Relaxed structures from a DFT study of these cases:
- an N vacancy with added 2 H near the interface of Al2O3 on Al0.25Ga0.75N(0001)
- an N vacancy near the interface of Al2O3 on Al0.25Ga0.75N(0001)

They can include metastable forms and reference structures, such as a clean host or a free molecule. Learned potentials proposed many of the starting structures, and made any amorphous part.

A periodic cell (Al71Ga56H6N74O79, charge +4, net moment 1 μB), relaxed in HSE06:
286
Lattice="11.4785 0 0 -0.4415 11.47 0 -0.3357 -0.4538 23.5157" pbc="T T T"
N 3.479 0.914 0.049
N 5.581 3.199 0.014
N 2.534 3.999 0.057
N 7.875 5.513 0.087
N 0.8 10.105 0.079
N 0.361 1.692 0.221
N 8.75 2.419 0.191
N 10.973 4.793 0.21
N 4.719 6.314 0.219
N 6.929 8.618 0.19
N 6.542 0.187 0.325
N 1.748 7.091 0.286
N 10.06 7.851 0.326
N 3.953 9.364 0.255
N 9.12 10.941 0.321
Al 5.186 1.469 0.736
Ga 2.169 2.208 0.748
Ga 7.378 3.739 0.715
Ga 10.495 2.998 0.818
Ga 4.313 4.488 0.753
Ga 1.264 5.267 0.829
Ga 6.555 6.788 0.786
Ga 2.564 10.627 0.79
Ga 10.954 11.348 0.823
Al 8.293 0.728 0.898
Ga 9.588 6.024 0.857
Al 3.498 7.6 0.857
Ga 0.367 8.357 0.867
Ga 8.679 9.11 0.899
Al 5.676 9.855 0.87
N 5.184 1.398 2.67
N 2.164 2.173 2.712
N 10.533 2.964 2.748
N 7.41 3.726 2.691
N 4.326 4.486 2.707
N 6.541 6.794 2.735
N 3.414 7.561 2.738
N 2.564 10.666 2.738
N 8.26 0.68 2.77
N 1.266 5.299 2.769
N 9.63 6.013 2.791
N 0.411 8.301 2.802
N 8.745 9.086 2.815
N 5.676 9.887 2.752
N 10.964 11.367 2.762
Al 6.521 0.177 3.329
Al 3.457 0.929 3.334
Ga 5.651 3.197 3.313
Ga 4.771 6.28 3.34
Ga 3.889 9.359 3.347
Ga 0.38 1.686 3.369
Ga 8.746 2.471 3.361
Ga 2.57 3.976 3.352
Ga 10.973 4.746 3.393
Ga 7.846 5.502 3.365
Al 1.703 7.042 3.381
Ga 10.087 7.806 3.392
Ga 6.974 8.571 3.398
Ga 0.819 10.106 3.402
Ga 9.181 10.882 3.394
N 6.552 0.155 5.23
N 3.427 0.877 5.261
N 0.336 1.7 5.331
N 8.804 2.462 5.315
N 5.668 3.203 5.271
N 2.568 3.964 5.303
N 7.836 5.522 5.316
N 4.821 6.291 5.302
N 1.69 7.015 5.283
N 10.066 7.815 5.342
N 3.869 9.357 5.3
N 9.206 10.816 5.349
N 10.953 4.691 5.352
N 7.021 8.533 5.351
N 0.847 10.102 5.353
Ga 8.32 0.662 5.893
Ga 5.216 1.412 5.851
Ga 2.118 2.184 5.913
Al 10.523 2.943 5.937
Ga 7.441 3.716 5.907
Ga 4.345 4.492 5.877
Ga 1.244 5.237 5.945
Ga 9.627 6.006 5.917
Al 6.555 6.778 5.902
Ga 3.459 7.548 5.903
Ga 0.373 8.299 5.934
Al 8.765 9.059 5.914
Ga 5.669 9.837 5.88
Al 2.579 10.593 5.889
Ga -0.061 -0.105 5.955
N 5.21 1.408 7.815
N 4.295 4.461 7.826
N 6.563 6.757 7.801
N 8.797 9.058 7.815
N 5.638 9.825 7.833
N 2.608 10.554 7.811
N -0.009 -0.081 7.946
N 8.337 0.674 7.852
N 2.096 2.203 7.926
N 10.525 2.88 7.858
N 7.466 3.664 7.869
N 1.274 5.192 7.935
N 9.643 5.98 7.868
N 3.467 7.568 7.87
N 0.386 8.274 7.904
Ga 3.445 0.885 8.315
Ga 6.562 0.144 8.416
Al 8.775 2.411 8.443
Ga 5.654 3.202 8.39
Ga 4.794 6.249 8.413
Ga 7.013 8.563 8.403
Al 3.919 9.318 8.411
Ga 9.219 10.842 8.449
Al 0.357 1.683 8.493
Al 2.601 3.956 8.455
Ga 10.928 4.69 8.493
Ga 7.874 5.479 8.463
Ga 1.717 7.005 8.5
Ga 10.087 7.753 8.493
Ga 0.855 10.044 8.496
O 3.375 0.806 10.299
N 8.793 2.413 10.336
N 5.608 3.221 10.33
N 7.02 8.617 10.346
N 3.937 9.353 10.311
N 6.557 0.124 10.36
N 2.668 3.942 10.399
N 7.847 5.473 10.436
N 4.8 6.207 10.357
N 9.273 10.824 10.415
N 0.357 1.686 10.51
N 10.887 4.658 10.476
N 1.736 6.96 10.508
N 10.1 7.705 10.461
N 0.927 10.005 10.543
Ga 7.409 3.657 10.899
Ga 1.226 5.141 10.912
Ga 6.543 6.808 10.935
Ga 3.544 7.548 10.949
Al 5.696 9.839 10.891
Ga -0.012 -0.172 10.952
Ga 8.342 0.627 11.048
Ga 5.346 1.449 11.028
Ga 2.155 2.204 10.952
Al 4.406 4.489 10.995
Ga 8.805 9.057 10.998
Al 2.69 10.553 10.992
Al 10.436 2.919 11.056
Ga 0.366 8.153 11.126
Ga 9.56 5.962 11.181
H 8.396 0.55 12.581
O 5.526 9.867 12.633
H 0.682 10.043 12.608
H 2.95 0.884 12.747
O 7.159 3.212 12.696
O 6.6 7.247 12.719
O 2.906 10.974 12.711
O 2.599 1.874 12.783
O 4.629 4.549 12.812
O 0.983 4.901 12.766
O 3.916 7.476 12.768
O 9.115 8.911 12.844
O 10.221 3.027 12.884
O 0.018 10.607 13.028
O 9.085 6.092 13.082
O 0.262 7.827 13.091
Al 8.138 7.608 13.528
Al 5.361 8.323 13.649
Al 4.456 10.909 13.615
Al 5.554 3.115 13.714
Al 8.522 2.921 13.814
Al 0.024 3.825 13.84
Al 4.067 6.011 13.755
Al 0.893 6.345 13.819
O 5.54 1.042 14.096
Al 10.48 9.018 14.126
Al 2.702 2.327 14.505
O 8.452 1.329 14.605
O 2.469 6.08 14.604
Al 0.889 11.107 14.617
O 6.965 8.53 14.7
O -0.264 5.32 14.849
O 4.46 9.585 14.799
O 1.138 2.994 14.943
Al 9.325 5.751 14.905
O 5.063 6.821 14.935
O 0.084 0.769 14.98
O 4.077 3.329 14.971
O 9.617 7.622 15.049
O 6.702 3.138 15.06
O 9.044 4.01 15.066
O 9.32 10.233 15.123
O 2.739 0.658 15.231
O 0.564 9.501 15.249
Al 9.848 0.505 15.287
Al 6.785 1.25 15.398
O 7.536 5.93 15.624
Al 7.818 9.629 15.808
Al 6.462 7.291 16.021
Al 7.433 4.231 16.247
Al 2.546 6.473 16.336
O 6.962 11.056 16.296
Al 0.396 1.947 16.42
O 2.669 8.207 16.539
Al 4.093 9.204 16.451
O 10.123 1.563 16.674
Al 4.338 3.786 16.712
Al -0.111 5.19 16.728
O 0.818 6.691 16.751
Al 0.909 8.71 16.838
O 9.734 5.866 16.876
Al 3.19 0.69 17.047
O 6.195 1.637 17.001
Al 9.489 7.635 16.98
O 7.864 8.294 16.978
O 5.284 8.059 17.206
O 0.273 3.565 17.314
O 5.886 4.475 17.307
O 3.192 5.136 17.283
O 3.798 10.722 17.314
O 10.679 8.839 17.4
O 1.417 0.853 17.502
O 3.637 2.359 17.462
O 8.496 3.859 17.689
Al 6.966 0.396 17.854
Al 9.323 2.379 17.971
O 1.496 9.635 18.363
O 8.386 1.055 18.641
Al 9.039 5.379 18.623
Al 5.046 7.653 18.929
Al 1.453 -0.221 19.038
O 9.617 7.192 18.962
O 5.798 10.776 19.047
Al 5.918 4.651 19.132
O 10.78 4.984 19.12
Al 10.201 9.223 19.092
O 3.248 0.52 19.188
Al 0.285 3.46 19.241
Al 4.008 10.56 19.226
O -0.687 10.952 19.223
O 10.543 2.153 19.258
Al 3.487 2.355 19.287
O 2.136 3.586 19.328
Al 2.906 5.281 19.256
O 4.631 5.972 19.282
O 1.638 6.575 19.346
O 3.704 8.742 19.32
O 8.629 10.082 19.265
Al 9.794 0.416 19.552
O 7.547 5.191 19.634
Al 1.925 8.353 19.605
O 4.962 3.241 19.699
Al -0.226 6.627 19.739
Al 7.028 9.716 19.735
O 6.46 8.102 19.801
O 0.082 8.422 20.032
O 1.572 -0.378 20.987
O 0.463 3.599 21.149
O 3.88 10.603 21.148
O 3.295 2.136 21.231
O 3.059 5.068 21.167
O 9.348 0.594 21.289
O 6.798 2.021 21.261
O 10.705 6.208 21.417
O 2.027 8.575 21.398
O 8.972 3.805 21.473
O 5.827 4.769 21.47
O 7.171 9.77 21.506
Al 5.389 2.937 21.552
Al 7.619 5.112 21.585
O 7.985 6.904 21.622
O 4.811 7.603 21.607
O 9.979 9.214 21.612
Al 3.079 0.354 21.678
Al 2.183 3.587 21.677
Al 0.451 9.515 21.671
Al 8.394 2.074 21.832
Al 6.605 8.057 21.761
Al 10.586 4.449 21.887
Al 4.463 5.864 21.882
Al 3.656 8.958 21.906
Al 9.6 7.473 22.023
Al 8.723 10.438 22.016
H -0.005 1.219 22.718
H 6.262 -0.29 22.819
H 1.401 6.666 22.783

A periodic cell (Al71Ga56H6N74O79, charge +3), relaxed in HSE06:
286
Lattice="11.4785 0 0 -0.4415 11.47 0 -0.3357 -0.4538 23.5157" pbc="T T T"
N 3.495 0.905 0.008
N 5.588 3.189 0.044
N 2.539 3.999 0.085
N 7.871 5.502 0.096
N 0.81 10.101 0.084
N 0.365 1.687 0.22
N 8.747 2.406 0.187
N 10.97 4.79 0.178
N 4.72 6.3 0.234
N 6.928 8.604 0.2
N 6.541 0.171 0.334
N 1.743 7.083 0.291
N 10.057 7.848 0.333
N 3.946 9.334 0.267
N 9.124 10.941 0.324
Al 5.181 1.458 0.731
Ga 2.187 2.188 0.723
Ga 7.373 3.727 0.712
Ga 10.491 2.998 0.797
Ga 4.319 4.474 0.766
Ga 1.25 5.257 0.822
Ga 9.588 6.014 0.842
Ga 6.554 6.773 0.794
Ga 2.572 10.634 0.766
Ga 10.96 11.342 0.819
Al 8.29 0.721 0.895
Al 3.49 7.58 0.866
Ga 0.366 8.356 0.862
Ga 8.678 9.107 0.897
Al 5.668 9.84 0.868
N 5.171 1.391 2.684
N 2.155 2.166 2.711
N 10.516 2.963 2.739
N 7.401 3.721 2.701
N 4.316 4.483 2.726
N 6.527 6.792 2.749
N 2.554 10.667 2.736
N 8.243 0.677 2.774
N 1.247 5.295 2.77
N 9.616 6.009 2.788
N 3.399 7.554 2.75
N 0.395 8.298 2.803
N 8.726 9.086 2.819
N 5.66 9.884 2.756
N 10.946 11.363 2.763
Al 6.506 0.171 3.333
Al 3.443 0.926 3.334
Ga 5.642 3.194 3.313
Ga 2.554 3.974 3.342
Ga 4.756 6.277 3.35
Ga 3.873 9.356 3.342
Ga 0.362 1.686 3.352
Ga 8.733 2.466 3.365
Ga 10.955 4.742 3.39
Ga 7.834 5.498 3.367
Al 1.683 7.037 3.381
Ga 10.069 7.803 3.387
Ga 6.955 8.572 3.405
Ga 0.804 10.104 3.388
Ga 9.161 10.88 3.397
N 6.525 0.155 5.244
N 3.404 0.881 5.29
N 0.3 1.7 5.32
N 8.776 2.458 5.33
N 5.65 3.209 5.28
N 2.545 3.969 5.302
N 7.81 5.527 5.325
N 4.793 6.294 5.316
N 1.661 7.017 5.284
N 10.03 7.819 5.342
N 3.842 9.361 5.303
N 0.815 10.102 5.341
N 10.927 4.687 5.354
N 6.981 8.545 5.365
N 9.166 10.819 5.358
Ga 5.21 1.426 5.846
Ga 8.287 0.662 5.924
Ga 2.067 2.2 5.885
Al 10.494 2.941 5.947
Ga 7.421 3.722 5.923
Ga 4.323 4.493 5.885
Ga 1.216 5.24 5.947
Ga 9.602 6.007 5.92
Al 6.527 6.786 5.91
Ga 3.427 7.554 5.908
Ga 0.338 8.301 5.929
Al 8.726 9.061 5.926
Ga 5.631 9.846 5.911
Al 2.54 10.58 5.871
Ga 11.382 -0.108 5.951
N 5.176 1.435 7.844
N 4.272 4.465 7.835
N 6.524 6.778 7.808
N 8.736 9.061 7.827
N 2.552 10.57 7.813
N -0.064 -0.092 7.92
N 8.271 0.678 7.9
N 2.046 2.203 7.923
N 10.495 2.871 7.867
N 7.439 3.674 7.89
N 1.248 5.191 7.932
N 9.615 5.978 7.869
N 3.424 7.593 7.872
N 0.342 8.282 7.888
N 5.568 9.857 7.879
Ga 3.397 0.907 8.115
Ga 5.633 3.227 8.437
Ga 4.751 6.271 8.41
Ga 6.948 8.585 8.435
Ga 6.493 0.164 8.493
Al 0.308 1.645 8.525
Al 8.748 2.42 8.469
Al 2.577 3.953 8.465
Ga 10.902 4.687 8.501
Ga 7.84 5.503 8.47
Ga 1.671 7.017 8.497
Ga 10.045 7.759 8.493
Al 3.843 9.34 8.454
Ga 0.789 10.052 8.519
Ga 9.178 10.84 8.473
N 4.75 6.234 10.339
N 8.781 2.422 10.373
N 5.616 3.256 10.381
N 2.663 3.919 10.377
N 7.807 5.52 10.433
N 10.034 7.716 10.444
N 6.897 8.667 10.378
N 3.801 9.383 10.36
N 9.19 10.815 10.422
N 6.411 0.182 10.479
N 0.307 1.609 10.477
N 10.872 4.651 10.48
N 1.682 6.975 10.479
N 0.837 9.98 10.495
H 3.204 0.889 10.644
Ga 7.435 3.715 10.935
Ga 1.224 5.151 10.892
Ga 8.309 0.628 11.044
Al 4.379 4.523 11.01
Ga 6.478 6.834 10.966
Ga 3.478 7.521 10.979
Ga 8.711 9.045 11.006
Al 5.546 9.863 10.971
Ga 2.04 2.227 11.053
Al 10.472 2.89 11.058
Ga 0.292 8.156 11.149
Ga -0.539 11.207 11.137
Ga 5.4 1.595 11.23
Ga 9.541 5.972 11.183
Al 2.474 10.324 11.248
H 8.292 0.531 12.584
O 7.299 3.258 12.747
O 1.157 4.909 12.721
O 6.511 7.28 12.743
O 5.181 9.884 12.677
O 4.738 4.735 12.769
O 3.823 7.485 12.794
O 8.982 8.822 12.82
O 4.655 2.015 12.862
O 1.9 2.324 12.873
O 10.448 2.933 12.892
O -0.351 10.493 12.893
O 9.021 6.027 13.037
O 0.176 7.696 13.024
O 2.489 10.761 12.98
H 6.777 -0.159 13.508
Al 8.066 7.525 13.571
Al 8.779 2.856 13.74
Al 5.638 3.335 13.689
Al 0.603 3.464 13.672
Al 5.26 8.345 13.712
Al 4.027 6.03 13.797
Al 0.856 6.261 13.816
Al 4.129 10.914 13.909
Al 10.465 8.982 13.963
O 6.194 0.299 14.129
Al 0.941 10.824 14.065
Al 3.072 2.297 14.255
O 8.765 1.279 14.567
O 2.44 6.093 14.633
O -0.225 5.12 14.743
O 6.943 8.567 14.723
Al 9.382 5.67 14.82
O 4.202 3.576 14.93
O 4.346 9.49 14.928
O 0.534 0.62 14.965
O 3.667 0.726 15.044
O 8.965 3.972 15.031
O 5.04 6.848 14.96
O 9.614 7.549 14.988
O 6.7 2.887 15.117
O 0.644 9.382 15.063
O 9.459 10.175 15.059
Al 10.232 0.422 15.193
O 1.538 2.951 15.152
Al 7.132 1.104 15.387
O 7.501 5.896 15.528
Al 7.99 9.561 15.788
Al 6.482 7.282 16.025
Al 7.471 4.177 16.164
Al 0.734 1.912 16.445
Al 2.472 6.46 16.357
O 7.317 11.046 16.365
O 10.419 1.494 16.572
Al -0.093 5.094 16.559
O 2.642 8.164 16.648
Al 4.086 9.118 16.596
Al 4.294 0.835 16.728
Al 4.316 3.92 16.676
O 0.749 6.635 16.681
Al 0.914 8.787 16.736
O 9.751 5.757 16.801
O 6.046 1.181 16.866
Al 9.558 7.531 16.964
O 7.929 8.218 16.951
O 0.221 3.558 17.339
O 5.929 4.441 17.27
O 3.184 5.176 17.312
O 5.326 7.998 17.262
O 10.69 8.839 17.309
O 3.825 2.393 17.419
O 3.922 10.671 17.435
O 8.531 3.756 17.621
O 1.572 1.082 17.732
Al 9.576 2.376 17.816
Al 7.135 0.257 17.874
O 1.492 9.66 18.32
O 8.502 1.109 18.508
Al 9.071 5.271 18.584
O 9.651 7.093 18.857
Al 1.563 -0.151 18.972
Al 5.066 7.607 18.979
Al 10.307 9.311 18.984
Al 5.94 4.6 19.098
O 5.923 10.733 19.102
Al 3.495 2.325 19.199
Al 0.337 3.43 19.234
O 8.697 10.078 19.227
O -0.615 10.998 19.182
O 10.594 2.142 19.264
O 2.183 3.587 19.308
O 10.74 4.898 19.251
Al 2.91 5.283 19.271
O 4.656 5.926 19.295
O 1.632 6.569 19.318
O 3.726 8.723 19.324
Al 4.111 10.544 19.318
O 3.415 0.513 19.473
Al 9.86 0.461 19.524
O 7.567 5.124 19.609
Al 1.912 8.362 19.551
O 4.985 3.206 19.667
Al -0.24 6.599 19.703
Al 7.133 9.63 19.745
O 6.497 8.046 19.827
O 0.064 8.417 19.974
O 1.605 -0.388 20.988
O 0.512 3.565 21.167
O 3.05 5.089 21.183
O 3.984 10.522 21.223
O 9.343 0.586 21.257
O 6.767 1.983 21.286
O 3.393 2.213 21.31
O 10.738 6.227 21.422
O 2.021 8.555 21.366
Al 5.332 2.894 21.532
O 8.971 3.78 21.484
O 5.828 4.731 21.486
O 7.25 9.709 21.509
Al 3.159 0.358 21.555
Al 7.622 5.077 21.568
O 8.01 6.87 21.626
O 4.827 7.568 21.611
O 10.027 9.215 21.647
Al 2.219 3.589 21.703
Al 0.47 9.527 21.655
Al 8.376 2.058 21.82
Al 10.604 4.442 21.825
Al 6.625 8.022 21.776
Al 4.478 5.834 21.892
Al 3.649 8.904 21.917
Al 9.623 7.471 22.024
Al 8.768 10.437 22.015
H 0.009 1.213 22.716
H 6.242 -0.305 22.826
H 1.395 6.658 22.788

A periodic cell (Al71Ga56H6N74O79, charge +2, net moment 1 μB), relaxed in HSE06:
286
Lattice="11.4785 0 0 -0.4415 11.47 0 -0.3357 -0.4538 23.5157" pbc="T T T"
N 3.502 0.906 0.004
N 5.595 3.19 0.042
N 2.546 4 0.081
N 7.879 5.502 0.096
N 0.817 10.102 0.082
N 0.37 1.688 0.217
N 8.753 2.406 0.188
N 10.977 4.79 0.176
N 4.727 6.302 0.235
N 6.935 8.606 0.202
N 6.547 0.171 0.332
N 1.751 7.086 0.292
N 10.065 7.85 0.33
N 3.955 9.336 0.267
N 9.13 10.943 0.323
Al 5.187 1.459 0.732
Ga 2.192 2.19 0.723
Ga 7.378 3.728 0.717
Ga 10.497 2.999 0.799
Ga 4.325 4.475 0.769
Ga 1.258 5.26 0.822
Ga 9.596 6.016 0.844
Ga 6.561 6.774 0.798
Ga 2.579 10.635 0.768
Ga 10.968 11.343 0.822
Al 8.294 0.721 0.899
Al 3.498 7.584 0.87
Ga 0.374 8.36 0.866
Ga 8.686 9.109 0.9
Al 5.674 9.842 0.875
N 5.175 1.393 2.676
N 2.157 2.17 2.701
N 10.518 2.966 2.736
N 7.402 3.723 2.702
N 4.322 4.485 2.724
N 6.532 6.794 2.749
N 2.558 10.669 2.729
N 8.245 0.677 2.776
N 1.251 5.3 2.767
N 9.62 6.013 2.788
N 3.404 7.56 2.752
N 0.4 8.304 2.804
N 8.732 9.088 2.819
N 5.663 9.887 2.761
N 10.951 11.364 2.762
Al 6.505 0.176 3.346
Al 3.447 0.93 3.335
Ga 5.642 3.189 3.325
Ga 2.558 3.976 3.344
Ga 0.366 1.688 3.356
Ga 8.734 2.468 3.37
Ga 10.958 4.745 3.392
Ga 7.837 5.499 3.374
Ga 4.76 6.279 3.355
Al 1.687 7.043 3.385
Ga 10.075 7.807 3.395
Ga 6.959 8.575 3.412
Ga 3.874 9.364 3.357
Ga 0.815 10.111 3.401
Ga 9.166 10.883 3.403
N 6.518 0.162 5.253
N 3.402 0.889 5.263
N 0.299 1.703 5.312
N 8.773 2.46 5.328
N 5.646 3.198 5.286
N 2.547 3.976 5.293
N 10.926 4.692 5.35
N 7.81 5.525 5.328
N 4.796 6.298 5.315
N 1.663 7.026 5.282
N 10.037 7.823 5.346
N 3.84 9.374 5.314
N 6.985 8.546 5.366
N 0.829 10.112 5.35
N 9.169 10.821 5.358
Ga 8.283 0.663 5.931
Ga 5.18 1.416 5.89
Ga 2.078 2.196 5.892
Al 10.494 2.944 5.944
Ga 7.412 3.717 5.933
Ga 4.325 4.492 5.888
Ga 1.217 5.246 5.944
Ga 9.603 6.01 5.927
Al 6.53 6.787 5.916
Ga 3.429 7.562 5.913
Ga 0.347 8.314 5.943
Al 8.731 9.064 5.934
Ga 5.633 9.85 5.923
Al 2.551 10.616 5.913
Ga 11.388 -0.104 5.956
N 4.275 4.464 7.831
N 6.528 6.774 7.809
N 8.743 9.06 7.83
N 2.57 10.603 7.843
N -0.058 -0.091 7.919
N 8.274 0.675 7.897
N 5.146 1.419 7.869
N 2.012 2.244 7.873
N 10.478 2.881 7.858
N 7.425 3.667 7.896
N 1.238 5.213 7.92
N 9.611 5.983 7.873
N 3.428 7.593 7.869
N 0.349 8.299 7.899
N 5.58 9.849 7.882
Ga 3.347 0.955 8.366
Al 2.566 3.974 8.443
Ga 4.754 6.266 8.412
Ga 6.956 8.579 8.443
Ga 6.493 0.162 8.511
Al 0.299 1.656 8.505
Al 8.739 2.417 8.472
Ga 5.618 3.202 8.461
Ga 10.9 4.691 8.499
Ga 7.836 5.492 8.479
Ga 1.675 7.028 8.505
Ga 10.055 7.764 8.502
Al 3.85 9.342 8.464
Ga 0.819 10.07 8.543
Ga 9.187 10.841 8.48
N 2.654 3.967 10.349
N 4.767 6.204 10.336
N 8.778 2.416 10.37
N 5.588 3.181 10.408
N 7.805 5.487 10.44
N 6.924 8.638 10.384
N 3.843 9.315 10.358
N 9.221 10.803 10.424
N 6.483 0.148 10.483
N 0.28 1.613 10.452
N 10.871 4.651 10.479
N 1.688 6.977 10.484
N 10.057 7.714 10.451
N 0.907 10.004 10.522
Ga 2.063 2.216 10.913
Ga 7.405 3.669 10.94
Ga 1.219 5.159 10.889
H 3.852 0.435 11.044
Ga 8.322 0.614 11.044
Al 10.466 2.886 11.042
Al 4.381 4.495 11.003
Ga 6.486 6.811 10.968
Ga 3.496 7.494 10.98
Ga 8.731 9.039 11.007
Al 5.573 9.841 10.968
Ga -0.506 11.205 11.134
Ga 5.266 1.462 11.214
Ga 9.54 5.965 11.179
Ga 0.322 8.178 11.158
Al 2.586 10.341 11.28
H 8.356 0.541 12.588
O 1.161 4.876 12.722
O 6.51 7.259 12.748
O 5.181 9.857 12.676
O 1.962 2.274 12.777
O 7.335 3.286 12.769
O 4.753 4.731 12.758
O 3.825 7.452 12.804
O 8.979 8.813 12.825
O 4.678 2.039 12.918
O 10.478 2.908 12.885
O -0.354 10.468 12.896
O 9.026 6.027 13.039
O 0.179 7.679 13.023
O 2.489 10.68 13.052
H 6.8 -0.167 13.498
Al 0.677 3.362 13.583
Al 8.063 7.514 13.569
Al 8.811 2.856 13.742
Al 5.675 3.351 13.683
Al 5.256 8.318 13.708
Al 4.028 5.995 13.808
Al 0.856 6.237 13.806
Al 4.141 10.887 13.919
Al 10.463 8.966 13.962
O 6.213 0.278 14.123
Al 0.945 10.78 14.067
Al 3.163 2.276 14.169
O 8.778 1.283 14.582
O 2.434 6.079 14.641
O 6.944 8.547 14.727
O -0.238 5.184 14.767
Al 9.399 5.672 14.816
O 4.219 3.611 14.926
O 4.375 9.47 14.941
O 0.545 0.596 14.953
O 3.706 0.723 15.044
O 8.985 3.972 15.038
O 5.038 6.822 14.973
O 9.602 7.552 15.001
O 1.577 2.912 15.082
O 6.709 2.884 15.13
O 0.626 9.349 15.075
O 9.458 10.17 15.062
Al 10.245 0.413 15.188
Al 7.137 1.101 15.38
O 7.51 5.888 15.537
Al 7.99 9.55 15.783
Al 6.481 7.269 16.026
Al 7.487 4.171 16.165
Al 0.769 1.907 16.404
Al 2.482 6.458 16.358
O 7.319 11.035 16.363
O 10.449 1.498 16.559
Al -0.088 5.112 16.561
O 2.654 8.16 16.648
Al 4.096 9.113 16.603
Al 4.305 0.837 16.725
Al 4.33 3.924 16.669
O 0.764 6.648 16.731
Al 0.911 8.749 16.741
O 9.752 5.762 16.826
O 6.059 1.176 16.869
Al 9.55 7.534 16.97
O 7.924 8.219 16.963
O 0.266 3.567 17.314
O 5.942 4.441 17.278
O 3.197 5.178 17.321
O 5.332 7.989 17.27
O 10.688 8.834 17.321
O 3.843 2.397 17.421
O 3.933 10.67 17.44
O 8.545 3.748 17.626
O 1.593 1.071 17.704
Al 9.591 2.367 17.799
Al 7.148 0.251 17.869
O 1.5 9.648 18.32
O 8.521 1.1 18.497
Al 9.083 5.269 18.585
O 9.657 7.097 18.879
Al 1.575 -0.156 18.95
Al 5.077 7.604 18.985
Al 10.315 9.305 18.993
Al 5.953 4.598 19.098
O 5.935 10.735 19.104
O 10.612 2.142 19.247
Al 3.512 2.325 19.197
Al 0.355 3.43 19.213
O 10.759 4.897 19.242
O 8.709 10.079 19.239
O -0.602 10.996 19.177
O 2.198 3.583 19.31
Al 2.924 5.281 19.27
O 4.669 5.924 19.304
O 1.648 6.566 19.337
O 3.738 8.723 19.33
Al 4.122 10.545 19.317
O 3.421 0.513 19.47
Al 9.876 0.461 19.52
O 7.579 5.122 19.613
Al 1.924 8.361 19.556
O 4.999 3.205 19.673
Al -0.228 6.597 19.703
Al 7.143 9.629 19.747
O 6.507 8.047 19.832
O 0.076 8.415 19.983
O 1.613 -0.389 20.987
O 0.522 3.563 21.16
O 3.063 5.085 21.184
O 3.994 10.525 21.222
O 9.356 0.59 21.254
O 6.777 1.982 21.286
O 3.402 2.211 21.309
O 10.745 6.222 21.422
O 2.034 8.557 21.37
Al 5.342 2.894 21.536
O 8.981 3.778 21.483
O 5.84 4.732 21.49
O 7.257 9.712 21.511
Al 3.164 0.357 21.554
Al 7.631 5.077 21.571
O 8.018 6.871 21.629
O 4.836 7.569 21.613
O 10.033 9.216 21.645
Al 2.227 3.586 21.7
Al 0.481 9.528 21.656
Al 8.385 2.058 21.823
Al 10.616 4.438 21.825
Al 6.634 8.024 21.781
Al 4.488 5.833 21.894
Al 3.661 8.907 21.919
Al 9.633 7.47 22.021
Al 8.776 10.44 22.013
H 0.013 1.212 22.713
H 6.25 -0.308 22.824
H 1.404 6.663 22.789
